AlRh [Pm-3m], ruthenium incorporated on the rhodium sublattice, Δμ_i ≤ 0 and vacancy E_f ≥ 0 as the only bounds on the rich limits, no limits from other compounds
functional: r2SCAN meta-GGA
remark: not checked against measurements
solution energy (Rh-rich, Ru from bulk Ru): 0.10 eV
solution energy (Al-rich, Ru from bulk Ru): -1.68 eV